First-principles data

metal–ferroelectric–metal stack (Pca2_1 Hf₀.₅Zr₀.₅O₂ (001) film, TaC (001) electrodes, short-circuited), cation-ordered monodomain film of 8 cation layers, rocksalt TaC electrodes strained to the film lattice, sharp interfaces, P relative to cubic fluorite | r2SCAN+rVV10 (remark: not checked against measurements; the electrode is strained by up to 5.3%) | out-of-plane electric field in the film (negative if it opposes the polarization): -8.5 MV/cm
aluminum and tungsten co-doped HfO₂, antipolar orthorhombic phase (Pbca), at 6.25% and 3.12% of cation sites, respectively, stress-free, Hf₂₉Al₂WO₆₄ SQS supercell, one configuration | DFT-PBEsol (remark: not checked against measurements) | energy relative to the polar Pca21 phase: -2.3 meV per formula unit
wurtzite zinc oxide, copper at the zinc position paired with silicon at the zinc position, most stable configuration of each charge state | DD-r2SCAN (remark: not checked against measurements) | lowest principal value of the elastic dipole (positive if it expands the crystal) (charge +1, Fermi level at the valence band top): -1.4 eV | middle principal value of the elastic dipole (positive if it expands the crystal) (charge +1, Fermi level at the valence band top): -0.1 eV | highest principal value of the elastic dipole (positive if it expands the crystal) (charge +1, Fermi level at the valence band top): 1.9 eV
rock salt magnesium oxide, zirconium at the magnesium position, charge 0, spin 1, about D4h symmetry, nucleus: Zr with 6 O at 2.21 to 2.28 Å, part of the defect and with the most spin | DFT-HSE06 (remark: hardly checked against measurements for such a metal; the orbital term is left out, and may be large; the isotropic part lacks core polarization) | axial ⁹¹Zr hyperfine coupling b (A∥ = a + 2b): -10.4 MHz
amorphous multicomponent oxide with In, Ga and Zn cations in a mole ratio of 5:1:6, O atom (neighbours In at 2.06 Å (which has 6 O), In at 2.08 Å (5 O), In at 2.14 Å (6 O); 3.62 Å from the defect) at an O vacancy (charge 0; the missing O was bonded to 4 Zn; nearest metals Zn at 1.5 Å, Zn at 1.6 Å, Zn at 1.7 Å, Zn at 2.9 Å and Zn at 3.2 Å), broadened by 1 eV, energy scale aligned to the experimental peak of ZnO | LAK with a full core hole on r2SCAN geometries (remark: not checked against measurements; a learned potential made the glass) | peak cross-section of the O K-edge absorption (1st of 2 peaks): 1.04 Mb | peak cross-section of the O K-edge absorption (2nd of 2 peaks): 0.69 Mb
amorphous indium gallium oxide with an atomic In:Ga ratio of 2:1, O atom (neighbours Ga at 1.93 Å (which has 6 O), Ga at 2.02 Å (5 O), In at 2.22 Å (6 O), In at 2.23 Å (6 O); 3.0 Å from the defect) at an O vacancy (charge +2; the missing O was bonded to 2 In and 1 Ga; nearest metals Ga at 2.0 Å, In at 2.2 Å, In at 2.6 Å, In at 3.0 Å and Ga at 3.4 Å) | r2SCAN ΔSCF (remark: not checked against measurements; a learned potential made the glass; without the cell's charged background, about 0.2 eV higher per unit of positive charge) | core-level O 1s binding-energy shift (relative to its element's mean in the defect-free film): -0.05 eV
hafnon (hafnium silicate), aluminum at the silicon position paired with lanthanum at the hafnium position, charge -1, spin 1/2, about C1 symmetry, nucleus: O with 1 Al at 1.75 Å and 2 Hf at 2.05 to 2.80 Å, with the most spin | DFT-HSE06 | net p spin on the atom (in its PAW sphere): 0.593 electrons
cubic scandium oxide (No. 206), oxygen vacancy, M_tot = 0 μ_B at q = +2, M_tot = 1 μ_B at q = +1 | HISS (remark: such barriers missed their lab check, and real ones can be far lower) | classical capture barrier from the configuration-coordinate curves (electron capture at charge +2): 0.47 eV | Marcus capture barrier (electron capture at charge +2): 0.42 eV | classical capture barrier from the configuration-coordinate curves (hole capture at charge +1): 1.81 eV | Marcus capture barrier (hole capture at charge +1): 1.61 eV
tungstenite (tungsten disulfide) (No. 194), tantalum at the tungsten position paired with a tungsten vacancy, 2H polytype, at the measured lattice, charge -1, atom: W with 6 S at 2.40 to 2.41 Å, 3.2 Å from the defect | r2SCAN ΔSCF (remark: such values missed their lab check, which had only other elements) | core-level W 4f binding-energy shift (relative to the perfect crystal): -0.45 eV | initial-state part of the W 4f shift (relative to the perfect crystal): -0.43 eV | final-state (screening) part of the W 4f shift (relative to the perfect crystal): -0.02 eV
Mo at the coherent interface of Ir(111) with Ru(0001), one solute atom per 0.77 nm², matched at 1:1 surface cells, rotated by 0°, Ru strained by 0.5% and 0.5% | DFT-r2SCAN (remark: this method missed its lab check; an idealized interface, with no sites tried inside the Ru; the conductor would break within itself first) | Rice-Wang change in the work of separation per solute atom (negative if embrittling) (solute on the Ir fracture surface): -0.50 eV | change in the work of separation per area (solute on the Ir fracture surface): -0.10 J/m²
single oxygen vacancy near the interface between (100)-oriented orthorhombic HfO₂ and the amorphous Al₂O₃ beneath it, at a depth of 5.8 Å inside the orthorhombic HfO₂, measured from interface 2, with 3 Hf nearest neighbours | DFT-HSE06 (remark: one site in one model; shallow levels aren't counted) | stable charge with the Fermi level at the VBM of orthorhombic HfO2: 2 e | stable charge with the Fermi level at the CBM of orthorhombic HfO2: -2 e
rhombohedral perovskite lanthanum aluminate, titanium at the lanthanum position, μ_i = μ_i(pure element) for every species | rev-vdW-DF2 with HSE06 band edges (remark: not checked against measurements) | formation energy with Fermi level in mid gap: 3.93 eV | most stable charge with Fermi level in mid gap: 1 e
fluorinated m-HfO₂(001) with 7.6 bridging F/nm², B atom (in B2H6; bonded to 4 H, and to Hf of the surface) of reacted B2H6 (rearranged), coverage = 0.95/nm2 | PBEsol ΔSCF on r2SCAN+rVV10 geometries (remark: not checked against measurements; one of several forms of this termination; the surface is metastable, as it has a lower form; other products may be lower) | core-level B 1s binding-energy shift (relative to B bonded to 4 H and B in gaseous B2H6): -2.75 eV
titanium trialuminide (TiAl₃) (No. 139), yttrium diffusing by the vacancy mechanism, substitutional on the Al site, paired with V_Al | PBEsol on r2SCAN geometries (remark: not checked against measurements; activation energies built on it missed their lab check) | migration barrier (within the (001) plane): 1.54 eV | upper bound on the migration barrier (in all three dimensions): 2.19 eV | top of the highest hop in which the guest moves (above the lowest guest-vacancy pair): 1.54 eV
amorphous multicomponent oxide with In, Ga and Zn cations in a mole ratio of 1:3:6, Zn atom (neighbours O at 1.88, 1.90, 1.92 and 2.21 Å; nearest metal Zn at 2.94 Å; 2.33 Å from the defect) at interstitial H (charge +1; as a hydroxyl; nearest metals Zn at 2.3 Å, Ga at 2.5 Å, Ga at 2.6 Å, Zn at 2.7 Å and Ga at 3.1 Å) | HSE06 on r2SCAN geometries (remark: such values missed their lab check; a learned potential made the glass) | quadrupole coupling C_Q of ⁶⁷Zn: 38.5 MHz | field-gradient asymmetry η: 0.27
aqueous ionization of [Pd(C₂HO₄)(H₂O)₃]⁺ to [Pd(C₂O₄)(H₂O)₂] and H⁺ accompanied by H₂O loss, ligand, in any protonation state: oxalate | ωB97M-V/C-PCM//B3LYP-D4 with no outer waters and a literature proton hydration energy (remark: the same calculation in ωB97M-V/SMD missed its lab check) | pKa at 25 °C: -10.7
La on Ti's site in amorphous TiN, mean over sites | RPBE on r2SCAN geometries (remark: not checked against measurements; a learned potential made the glass; some hops differ from the host atom's; sites were chosen for an easy hop of the host's atom) | binding energy to a neighbouring Ti vacancy (positive if they attract): 1.17 eV | activation energy of the vacancy hop relative to Ti's own (barrier difference less binding): -1.60 eV
free-standing (111) slab of polar orthorhombic (Pca21) Hf₀.₅Zr₀.₅O₂ with 6 cation layers, polar axis c, Hf and Zr in alternate planes, with 1 × (OH⁻ added on the positive face and H⁺ added on the negative face), doped with 1 Si for Hf per 45 Å² cell, dopants in the outermost cation layer at the polarization's negative face | r2SCAN on r2SCAN+rVV10 geometries (remark: not checked against measurements; includes a lasting rearrangement of the host; sensitive to the arrangement of H) | change on doping in the vacuum-level step (polarization's positive face minus polarization's negative face): -0.90 eV
sphalerite (zinc sulfide), zinc vacancy, M_tot = 1 μ_B at q = -1, M_tot = 0 μ_B at q = -2 | DFT-HSE06 (remark: one charge is never the lowest (negative U); such energies were too low in their lab check) | vertical emission energy if radiative (electron capture at charge -1): 2.10 eV | vertical photoionization energy (electron release from charge -2): 2.77 eV | vertical emission energy if radiative (hole capture at charge -2): 0.61 eV | vertical photoionization energy (hole release from charge -1): 1.27 eV
aqueous Sn(OH)₃-OSn(OH)₃ + HF₂⁻ reaction (Sn–O cleavage, SnO₂ cluster model), 4 additional explicit waters, etchant concentration 1 mol L⁻¹, via initial coordination of the entering ligand to the metal, not the lowest route located | LC-ωPBE-D3(BJ)/SMD//B3LYP-D4 (remark: this method missed its lab check; the metal has fewer neighbors than in many solids, so may react far more easily than its film; the metal may hold too few waters; ωB97M-V's barriers on metals are below measured ones; forms with a further bridge, which can be much lower, were left out) | Gibbs energy barrier at 25 °C (largest rise from the reactants or any minimum reached first): 60.6 kJ/mol
adsorbate-free β-Si₃N₄(0001), surface Si atom (bonded to 3 N, and to C of the adsorbate; 0.2 Å below the adsorbate-free surface's top heavy atom) beside reacted SiMe3(NHSiMe3) (split into C5H16NSi2 (on N and Si) and CH3 (on Si)), coverage = 0.67/nm2 | PBEsol ΔSCF on r2SCAN+rVV10 geometries (remark: its lab check passed, but had no case like this; the surface is metastable, as it has a lower form; other products may be lower) | core-level Si 2p3/2 binding energy (from the vacuum level of the adsorbate-free surface, calibrated to one measured line): 106.91 eV | core-level Si 2p3/2 binding-energy shift (relative to the substrate's own line): 0.18 eV
SiHCl₃ on Si-terminated IrSi(011) (cell axes b < a < c) pre-covered with 19.1 Ir/nm², surface cell area 1.57 nm² | rev-vdW-DF2 (remark: the surface itself rearranges; it may split as it lands) | shortest bond from adsorbate Cl to surface Ir: 2.52 Å | longest Cl-Si bond length within the adsorbate: 2.10 Å | Si-H bond length within the adsorbate: 1.48 Å
oxidative addition reaction Ir(Me-amd)(CO)₂(g) + CH₄(g) → IrH(Me-amd)(CH₃)(CO)₂(g), Me-amd: N,N'-dimethylacetamidinate | ωB97X-D3(BJ) | C-H distance (broken bond, in the product): 2.57 Å | C-H Mayer bond order (broken bond, in the product): 0.04 | Ir-C distance (new bond in the product): 2.12 Å | Ir-C Mayer bond order (new bond in the product): 0.87 | Ir-H distance (new bond in the product): 1.59 Å | Ir-H Mayer bond order (new bond in the product): 0.88
a-SiO₂ surface at a coverage of 4.1 OH/nm², band of the bend of OH bonded to Si (the higher in wavenumber of 2 such; one mode per cell) at the reacting site after the step O-H* + O-Ru(C5H5)* → (O)2Ru* + CpH (earlier: RuCp2 binds at O-H and loses Cp as CpH), cell area 1.5 nm² | r2SCAN+rVV10 (remark: such values missed their lab check in r2SCAN+rVV10; one small patch, and a learned potential made the glass; the product may have lower forms) | harmonic wavenumber: 1103 cm-1